DFT results

Formula	Functional	Electron barrier from the first layer into the second [eV]	Hole barrier from the first layer into the second [eV]	Calculated first layer's gap [eV]	Calculated second layer's gap [eV]
interface of SiSn (Sn fraction 0.0625) with SiGe (Ge fraction 0.125), coherently strained to (001)-oriented Si	HSE06+SOC	0.0527	0.123	0.846	1.02